First-principles data

compound	case	method	computed smallest direct gap [eV]
4H-Ge	(0001) face, 6.6 Å slab, dangling bonds saturated with H	vdW-DF-C09	0.785